{"compound": "CaIrGa4", "space_group": "Cmcm", "method": "r²SCAN", "plasma frequency [eV]": 4.77, "rms Fermi velocity [×10⁵ m/s]": 6.72, "resistivity times mean free path [×10⁻¹⁶ Ω m²]": 15.3, "lowest plasma frequency [eV]": 4.00, "highest plasma frequency [eV]": 5.89, "resistivity times mean free path along best axis [×10⁻¹⁶ Ω m²]": 10.1}